4H-silicon carbide (space group #186), defect pair of nitrogen replacing carbon and magnesium replacing silicon, 4H polytype, charge -1, Cs symmetry, local vibrational mode: the 2nd highest of 2, in a phonon gap / DFT (r2SCAN) / inclination to the c axis of the motion of the nitrogen atom in the defect: 24 degrees
amorphous mixed oxide of indium, gallium and zinc in the atomic proportions 5:1:6, Zn atom (neighbours O at 1.93, 1.96, 2.16 and 2.30 Å; H at 1.65 Å; nearest metal Zn at 2.95 Å; 1.65 Å from the defect) at an O vacancy holding two H (charge +2; as one H on metal and a hydroxyl; the missing O was bonded to 1 In and 3 Zn; nearest metals Zn at 1.8 Å, In at 2.0 Å, Zn at 2.4 Å, Zn at 2.4 Å and In at 3.6 Å) / DFT (r2SCAN) (remark: not checked against measurements; a learned potential made the glass; includes a lasting rearrangement of the glass; without the cell's charged background, about 0.2 eV higher per unit of positive charge; with the core hole its sign may differ) / initial-state ΔBE(Zn 1s) vs. the Zn mean in the defect-free film: 0.39 eV / initial-state ΔBE(Zn 1s) vs. the same atom without the defect: 0.73 eV
otherwise H-covered Si(110), band of the bend of SiH bonded to Ge and two Si (mixed with the bend of SiH bonded to three Si; 3 modes per cell) at the reacting site before the step SiH2Cl2(g) → SiHCl2* + H* (at two bonded surface atoms (bare Ge and bare Ge)), 1.3 nm² cell / rev-vdW-DF2 / harmonic band position averaged over modes with intensities as weights: 604 cm^-1
protolytic equilibrium [Ti(C₆H₄O₂)(OH)₂(H₂O)₂] ⇌ [Ti(C₆H₄O₂)(OH)₃(H₂O)]⁻ + H⁺ in aqueous medium, ligand, in any protonation state: catecholate / ωB97M-V/SMD//B3LYP-D4 with no outer waters and a literature proton hydration energy (remark: this method missed its lab check; the method's mean absolute error on like measurements is 4.1 log units) / −log₁₀ Ka (T = 25 °C): 2.9 / standard Gibbs free energy of reaction at 25 °C: 16.8 kJ/mol